First-principles data

Calculations on NbBSe in R-3m, rhombohedral (uniaxial [1-100] strain of +0.75%) with optB88-vdW yield a N(E) within ~0.2 eV of E$_{F}$ of 0.231 states/eV per atom.
With r2SCAN+rVV10, we obtain for Cr$_{3}$N in P6$_{3}$22, hexagonal ((0001) biaxial strain, ε = -1.5%) a N(E) within ~0.2 eV of E$_{F}$ of 0.860 states/eV per atom, an E$_{strain}$ of 7.041 meV/atom and an average in-plane stress (tensile positive) of -8.003 GPa.
With HSE, we obtain for Rh$_{2}$CuYC in P4/mmm, tetragonal a N(E) within ~0.2 eV of E$_{F}$ of 0.309 states/eV per atom.
Calculations on Pd$_{2}$LaCaAs$_{2}$ in P-3m1, trigonal with HSE (remark: doubtful: the average over energy may be far from the value at the Fermi level itself, and can even change the other way) yield a N(E) within ~0.2 eV of E$_{F}$ of 0.215 states/eV per atom.
Calculations on HfW2MoSi4 in Pm with optB88-vdW yield a N(E) within ~0.2 eV of E$_{F}$ of 0.462 states/eV per atom.
Calculations on HfWS$_{3}$Se in P3m1, trigonal with vdW-DF-cx yield a N(E) within ~0.2 eV of E$_{F}$ of 0.247 states/eV per atom.
Calculations on NiZnMg$_{2}$ in P4/mmm, tetragonal with rMS-RPBEl yield a N(E) within ~0.2 eV of E$_{F}$ of 0.409 states/eV per atom.
Calculations on InGaPSb in R3m (+1.2% uniaxial strain along [0001]) with r2SCAN+rVV10 yield a N(E) within ~0.2 eV of E$_{F}$ of 0.059 states/eV per atom, an E$_{strain}$ of 1.338 meV/atom and a σ$_{uniaxial}$ (tensile > 0) of 1.283 GPa.
With HSE, we obtain for ScTiAl6 in P4/mmm a N(E) within ~0.2 eV of E$_{F}$ of 0.284 states/eV per atom.
With MVS, we obtain for Sn$_{2}$GePb$_{5}$ in Pm, monoclinic ((001) biaxial strain, ε = +4.5%) a N(E) within ~0.2 eV of E$_{F}$ of 0.143 states/eV per atom.
With r2SCAN+SOC, we obtain for Ni$_{2}$LaP$_{2}$ in I4/mmm, tetragonal ((001) biaxial strain, ε = +2%) a N(E) within ~0.2 eV of E$_{F}$ of 0.389 states/eV per atom, an E$_{strain}$ of 8.362 meV/atom and an average in-plane stress (tensile positive) of 4.327 GPa.
With r2SCAN+rVV10, we obtain for NbS in P-6m2 (-1% biaxial strain in the (10-10) plane) a N(E) within ~0.2 eV of E$_{F}$ of 0.583 states/eV per atom, a Fermi velocity averaged over the Fermi surface of 5.856 10⁵ m/s, an E$_{strain}$ of 3.742 meV/atom and an average in-plane stress (tensile positive) of -3.795 GPa.
Calculations on NiPtCo$_{2}$ in I4/mmm, tetragonal ((100) biaxial strain, ε = -1%) with r²SCAN yield a N(E) within ~0.2 eV of E$_{F}$ of 0.730 states/eV per atom, a Fermi velocity averaged over the Fermi surface of 4.280 10⁵ m/s, a degree of spin polarisation around E$_{F}$ of -62.43 %, a largest atomic spin magnetic moment of 2.066 Bohr magnetons, an E$_{strain}$ of 1.655 meV/atom and an average in-plane stress (tensile positive) of -2.066 GPa.
Calculations on InPdAu$_{2}$ in I4/mmm, tetragonal with GGA-PBEsol yield a N(E) within ~0.2 eV of E$_{F}$ of 0.355 states/eV per atom, a Fermi velocity averaged over the Fermi surface of 9.764 10⁵ m/s, a Voigt–Reuss–Hill shear modulus of 26.77 GPa, a Young's modulus (Voigt–Reuss–Hill average) of 75.86 GPa, an elastic constant C$_{11}$ of 183.9 GPa and an elastic constant C$_{12}$ of 164.3 GPa.
Calculations on Al$_{3}$ZnTi$_{2}$ in R-3m, rhombohedral with HISS (remark: doubtful: a missing or small moment may come from starting with too little spin, or none) yield a N(E) within ~0.2 eV of E$_{F}$ of 0.393 states/eV per atom.
With vdW-DF2, we obtain for CuY$_{2}$Lu in P4/mmm, tetragonal a N(E) within ~0.2 eV of E$_{F}$ of 1.399 states/eV per atom and a Fermi velocity averaged over the Fermi surface of 2.593 10⁵ m/s.